compound; system; functional; remark; result
AlN; calcium replacing aluminum complexed with interstitial hydrogen; PBE0; -; "binding energy (Ca_Al[0] + H_i[+] ⇌ (Ca_Al-H_i)[+], positive if bound) 1.10 eV; binding energy (Ca_Al[−] + H_i[+] ⇌ (Ca_Al-H_i)[0], positive if bound) 1.63 eV; binding energy (Ca_Al[−] + H_i[−] ⇌ (Ca_Al-H_i)[2−], positive if bound) -0.25 eV"
low quartz (SiO2); arsenic replacing silicon complexed with gallium replacing silicon; r²SCAN; -; "binding energy (As_Si[+] + Ga_Si[0] ⇌ (As_Si-Ga_Si)[+], positive if bound) 0.54 eV; binding energy (As_Si[+] + Ga_Si[−] ⇌ (As_Si-Ga_Si)[0], positive if bound) 1.37 eV; binding energy (As_Si[−] + Ga_Si[−] ⇌ (As_Si-Ga_Si)[2−], positive if bound) -0.82 eV"
GaN; magnesium replacing gallium complexed with a gallium vacancy defect; HSE06; Mg_Ga–v_Ga can rearrange into a lower defect; "binding energy (Mg_Ga[−] + Vac_Ga[0] ⇌ (Mg_Ga-Vac_Ga)[−], positive if bound) 0.04 eV; binding energy (Mg_Ga[−] + Vac_Ga[−] ⇌ (Mg_Ga-Vac_Ga)[2−], positive if bound) -0.21 eV; binding energy (Mg_Ga[−] + Vac_Ga[2−] ⇌ (Mg_Ga-Vac_Ga)[3−], positive if bound) -0.57 eV"
baddeleyite (ZrO2); gallium replacing zirconium complexed with an oxygen vacancy defect; HSE06; -; "binding energy (E_F at midgap, positive if bound) 1.20 eV; binding energy (E_F at the CBM, positive if bound) 1.37 eV; binding energy (neutral defects, positive if bound) 3.87 eV"